Calculated properties

According to r2SCAN+rVV10 (on a learned potential's structures, which DFT didn't relax again where its forces were small, with any size correction from that potential's own relaxations), PdIn (space group P6/mmm) (ion: Pd, by: vacancy, directions: 1) has a migration barrier for Pd by vacancies along the easiest path of 1.27 eV.
According to r2SCAN+rVV10, Ca3AsN (space group Imma) has a net moment of 0.00 μB/atom.